spin-polarised G₀W₀@HSE06 (with r²SCAN+U's spin-orbit coupling added) gives Li4NbO5 (space group P-1) (start: HSE06) a CBM spin splitting (G0W0+SOC, HSE06 starting point) of 0.00 eV and an offset of the lowest unoccupied d level above the conduction band edge from HSE06-based G₀W₀ including spin-orbit coupling of 3.63 eV.

spin-polarised G₀W₀@HSE06 (with PBEsol+U's spin-orbit coupling added) predicts that Ti8O13 (space group R-3) has a CBM spin splitting (G0W0+SOC, HSE06 starting point) of 0.00 eV, a QP band gap Eg (G0W0/HSE06, with SOC) of 2.02 eV and an offset of the lowest unoccupied d level above the conduction band edge from HSE06-based G₀W₀ including spin-orbit coupling of 0.00 eV.